Ag2SiS3 in P21/c, #14 (ε_[010] = +2%, uniaxial) was studied in PBEsol, where its directionally averaged hole effective mass (harmonic mean) equals 1.866 mₑ, its energy relative to the unstrained structure equals 1.068 meV/atom and its uniaxial stress σ (positive in tension) equals 0.842 GPa.